First-principles data

At the transition-state theory with Eckart tunneling on CCSD(T)//ωB97X-D3(BJ) level, the gas-phase abstraction reaction of H atoms with TiCl₄ to give TiCl₃ and HCl (remark: not checked against measurements; its basis overbinds saddles with such heavy atoms, so the barrier is probably too low) shows a log₁₀ of the rate coefficient in cm³ molecule⁻¹ s⁻¹ at 100 °C in the high-pressure limit of -14.0, a log₁₀ of the rate coefficient in cm³ molecule⁻¹ s⁻¹ at 200 °C in the high-pressure limit of -13.2, a log₁₀ of the rate coefficient in cm³ molecule⁻¹ s⁻¹ at 300 °C in the high-pressure limit of -12.5 and a log₁₀ of the rate coefficient in cm³ molecule⁻¹ s⁻¹ at 400 °C in the high-pressure limit of -12.1. According to transition-state theory with Eckart tunneling on ωB97M-V//ωB97X-D3(BJ), the gas-phase abstraction Ru(EtCp)2 + OH → Ru(cyclo[C(CHCH3)CHCHCHCH])(EtCp) + H2O (remark: not checked against measurements; overstated, as the saddle lies below the reactants) has a log₁₀ of the rate coefficient in cm³ molecule⁻¹ s⁻¹ at 100 °C in the high-pressure limit of -11.4, a log₁₀ of the rate coefficient in cm³ molecule⁻¹ s⁻¹ at 200 °C in the high-pressure limit of -11.7, a log₁₀ of the rate coefficient in cm³ molecule⁻¹ s⁻¹ at 300 °C in the high-pressure limit of -11.9 and a log₁₀ of the rate coefficient in cm³ molecule⁻¹ s⁻¹ at 400 °C in the high-pressure limit of -12.0. According to transition-state theory with Eckart tunneling on r2SCAN-D4//ωB97X-D3(BJ), the gas-phase ligand exchange Ti(N(CH3)2)4 + Al(CH3)3 → Ti(N(CH3)2)3(CH3) + Al(N(CH3)2)(CH3)2 (remark: not checked against measurements; overstated, as the saddle lies below the reactants) has a log₁₀ of the rate coefficient in cm³ molecule⁻¹ s⁻¹ at 100 °C in the high-pressure limit of -17.6, a log₁₀ of the rate coefficient in cm³ molecule⁻¹ s⁻¹ at 200 °C in the high-pressure limit of -17.2, a log₁₀ of the rate coefficient in cm³ molecule⁻¹ s⁻¹ at 300 °C in the high-pressure limit of -16.9 and a log₁₀ of the rate coefficient in cm³ molecule⁻¹ s⁻¹ at 400 °C in the high-pressure limit of -16.6. According to transition-state theory with Eckart tunneling on CCSD(T)//ωB97X-D3(BJ), the bimolecular gas-phase addition step CH₃OH + WO₂Cl₂ → WO(CH₃O)(OH)Cl₂ (remark: not checked against measurements; may be far slower at low pressure; its basis overbinds saddles with such heavy atoms, so the barrier is probably too low) has a log₁₀ of the rate coefficient in cm³ molecule⁻¹ s⁻¹ at 100 °C in the high-pressure limit of -20.2, a log₁₀ of the rate coefficient in cm³ molecule⁻¹ s⁻¹ at 200 °C in the high-pressure limit of -19.1, a log₁₀ of the rate coefficient in cm³ molecule⁻¹ s⁻¹ at 300 °C in the high-pressure limit of -18.3 and a log₁₀ of the rate coefficient in cm³ molecule⁻¹ s⁻¹ at 400 °C in the high-pressure limit of -17.7. According to transition-state theory with Eckart tunneling on PBE0-D3(BJ)//ωB97X-D3(BJ), the silylation channel of the gas-phase TaF₅ + SiHCl₃ reaction leading to Ta(SiCl₃)F₄ + HF (remark: not checked against measurements) has a log₁₀ of the rate coefficient in cm³ molecule⁻¹ s⁻¹ at 100 °C in the high-pressure limit of -37.8, a log₁₀ of the rate coefficient in cm³ molecule⁻¹ s⁻¹ at 200 °C in the high-pressure limit of -32.9, a log₁₀ of the rate coefficient in cm³ molecule⁻¹ s⁻¹ at 300 °C in the high-pressure limit of -29.7 and a log₁₀ of the rate coefficient in cm³ molecule⁻¹ s⁻¹ at 400 °C in the high-pressure limit of -27.5. At the transition-state theory with Eckart tunneling on PW6B95-D3(BJ)//ωB97X-D3(BJ) level, the gas-phase ligand exchange MoH2Cp2 + SiH2Cl2 → MoHCp2Cl + SiH3Cl (remark: not checked against measurements) shows a log₁₀ of the rate coefficient in cm³ molecule⁻¹ s⁻¹ at 100 °C in the high-pressure limit of -31.1, a log₁₀ of the rate coefficient in cm³ molecule⁻¹ s⁻¹ at 200 °C in the high-pressure limit of -27.6, a log₁₀ of the rate coefficient in cm³ molecule⁻¹ s⁻¹ at 300 °C in the high-pressure limit of -25.3 and a log₁₀ of the rate coefficient in cm³ molecule⁻¹ s⁻¹ at 400 °C in the high-pressure limit of -23.6. According to transition-state theory with Eckart tunneling on r2SCAN-D4//ωB97X-D3(BJ), the O-transfer channel of the gas-phase Co(CO)₃ + N₂O reaction leading to CoO(CO)₃ + N₂ (remark: the same calculation in ωB97M-V missed its lab check on rates; spin-contaminated; needs a change of spin, so may be far slower) has a decadic logarithm of the limiting high-pressure rate coefficient k∞ (cm³ molecule⁻¹ s⁻¹) for reaction on the doublet surface at 100 °C of -26.3, a decadic logarithm of the limiting high-pressure rate coefficient k∞ (cm³ molecule⁻¹ s⁻¹) for reaction on the doublet surface at 200 °C of -23.3, a decadic logarithm of the limiting high-pressure rate coefficient k∞ (cm³ molecule⁻¹ s⁻¹) for reaction on the doublet surface at 300 °C of -21.3 and a decadic logarithm of the limiting high-pressure rate coefficient k∞ (cm³ molecule⁻¹ s⁻¹) for reaction on the doublet surface at 400 °C of -19.9. According to transition-state theory with Eckart tunneling on PBE0-D3(BJ)//ωB97X-D3(BJ), the gas-phase protolysis NbF5 + CH3OH → Nb(CH3O)F4 + HF (remark: the same calculation in ωB97M-V missed its lab check on rates) has a log₁₀ of the rate coefficient in cm³ molecule⁻¹ s⁻¹ at 100 °C in the high-pressure limit of -14.1, a log₁₀ of the rate coefficient in cm³ molecule⁻¹ s⁻¹ at 200 °C in the high-pressure limit of -14.0, a log₁₀ of the rate coefficient in cm³ molecule⁻¹ s⁻¹ at 300 °C in the high-pressure limit of -14.0 and a log₁₀ of the rate coefficient in cm³ molecule⁻¹ s⁻¹ at 400 °C in the high-pressure limit of -13.9.